Calculated properties

Q: What does ωB97X-D3(BJ) give for the gas-phase protolysis WH2Cp2 + CH3SH → WH2(CH3S)Cp + CpH?
A: The W-C distance (reacting bond in the first reactant) is 2.22 Å, the W-C Mayer bond order (reacting bond in the first reactant) is 2.46, the Hirshfeld charge on the W in the first reactant is 0.17 e, the H-S distance (reacting bond in the second reactant) is 1.34 Å and the H-S Mayer bond order (reacting bond in the second reactant) is 0.98.

Q: What does ωB97X-D3(BJ) give for the TS of the protolysis W(CH$_{3}$)$_{6}$(g) + N$_{2}$H$_{4}$(g) → W(NH$_{2}$NH)(CH$_{3}$)$_{5}$(g) + CH$_{4}$(g) (singlet-state reaction)?
A: The W-C distance (breaking bond) is 2.42 Å, the W-C Mayer bond order (breaking bond) is 0.71, the H-N distance (breaking bond) is 1.22 Å, the H-N Mayer bond order (breaking bond) is 0.46, the W-N distance (forming bond) is 2.25 Å and the W-N Mayer bond order (forming bond) is 1.03.

Q: What does ωB97X-D3(BJ) give for the transition state of the gas-phase protolysis WH2Cp2 + PH3 → WH2(PH2)Cp + CpH (singlet channel, step 2 out of 2)?
A: The W-C distance (bond that the reaction breaks) is 2.20 Å, the W-C Mayer bond order (bond that the reaction breaks) is 1.78, the H-P distance (bond that the reaction breaks) is 2.40 Å, the H-P Mayer bond order (bond that the reaction breaks) is 0.07, the W-P distance (bond that the reaction forms) is 2.52 Å and the W-P Mayer bond order (bond that the reaction forms) is 1.02.